Simulation summary

## B2MoTl2 (Imm2, No. 44)
GGA-PBEsol results
volume: 16 Å^3/atom

## rhombohedral AlBiO3
GGA-PBE results
volume: 11 Å^3/atom